Calculated properties

FeMnYGe₂ (I4̄m2, #119) / HSE06 / DOS near E_F (about ±0.2 eV): 0.393 states/eV per atom / spin polarization ratio near the Fermi energy: -23.53 % / largest local magnetic moment (spin contribution): 3.567 μ_B
TiCo5Al4 (P4/mmm), +3% uniaxial strain along [110] / LDA / DOS near E_F (about ±0.2 eV): 0.606 states/eV per atom / spin polarization ratio near the Fermi energy: 1.06 % / largest local magnetic moment (spin contribution): 0.079 μ_B
CrCl₆ (P3̄1m, #162) / LDA / DOS near E_F (about ±0.2 eV): 0.804 states/eV per atom / spin polarization ratio near the Fermi energy: 50.91 % / largest local magnetic moment (spin contribution): 0.859 μ_B
CrNi₂S₄ (I4̄2m, #121) / LDA / DOS near E_F (about ±0.2 eV): 0.843 states/eV per atom
antiperovskite InLa₃N (Pm3̄m, #221), +1.5% biaxial strain in the (001) plane / r2SCAN / DOS near E_F (about ±0.2 eV): 0.442 states/eV per atom / strain energy: 5.182 meV/atom / average in-plane stress (tensile positive): 2.110 GPa
AlMnRuZr (F4̄3m, #216) / LDA / DOS near E_F (about ±0.2 eV): 1.090 states/eV per atom / average band velocity magnitude at E_F: 1.879 10⁵ m/s / spin polarization ratio near the Fermi energy: -82.92 % / largest local magnetic moment (spin contribution): 1.701 μ_B
IrAgCo₄ (P4/mmm, #123) / LDA / DOS near E_F (about ±0.2 eV): 1.380 states/eV per atom / spin polarization ratio near the Fermi energy: -35.03 % / largest local magnetic moment (spin contribution): 1.673 μ_B
Pt₂Nb (Immm, #71) / r2SCAN / DOS near E_F (about ±0.2 eV): 0.523 states/eV per atom / average band velocity magnitude at E_F: 6.428 10⁵ m/s
HgGe₂SnTe₄ (Cmmm, #65) / LDA / DOS near E_F (about ±0.2 eV): 0.357 states/eV per atom
SnRh₂Ba (P6₃/mmc, #194), -3% biaxial strain in the (10-10) plane / r2SCAN / DOS near E_F (about ±0.2 eV): 0.600 states/eV per atom / strain energy: 17.09 meV/atom / average in-plane stress (tensile positive): -3.776 GPa
AlInCoRh (F4̄3m, #216) / HSE06 / DOS near E_F (about ±0.2 eV): 0.261 states/eV per atom / average band velocity magnitude at E_F: 5.529 10⁵ m/s
MoNi7 (Fm-3m), -4.5% biaxial strain in the (001) plane, other dimensions held / PBEsol (remark: doubtful: the average over energy may be far from the value at the Fermi level itself, and can even change the other way) / DOS near E_F (about ±0.2 eV): 1.247 states/eV per atom
InCa₂ (P6̄2m, #189) / BEEF-vdW (remark: doubtful) / DOS near E_F (about ±0.2 eV): 0.623 states/eV per atom
In₂Au₃PdCa₂ (P3m1, #156) / r2SCAN / DOS near E_F (about ±0.2 eV): 0.454 states/eV per atom
Cs2MoBr5I (I4mm) / PBEsol / DOS near E_F (about ±0.2 eV): 0.651 states/eV per atom / spin polarization ratio near the Fermi energy: 100 % / largest local magnetic moment (spin contribution): 1.596 μ_B
NbWMo2Rh2 (Imm2) / r²SCAN+rVV10 / DOS near E_F (about ±0.2 eV): 0.829 states/eV per atom